Calculations on a Si dangling bond (backed by two O and one Si) with Sb in place of the Si near the interface of SiO2 on Si(001) (model 2) (in the amorphous SiO2, 0.9 Å away from interface 1) with hybrid DFT (HSE06) (remark: one site in one model; the defect moves or rebonds away from this site; not checked against measurements) yield a passivation reaction energy (negative if exothermic) exchanging atoms with rhombohedral Sb and Si (Fermi level at mid-gap of Si) of 2.21 eV.